Calculated properties

rubidium potassium silver chloride RbKAg<sub>2</sub>Cl<sub>6</sub> (P-1) by DFT-HSE06 (remark: doubtful: it includes the strain energy of another functional's geometry) -> formation energy referenced to the C2/c phases of KAgCl<sub>3</sub> and RbAgCl<sub>3</sub> -1.401 meV/atom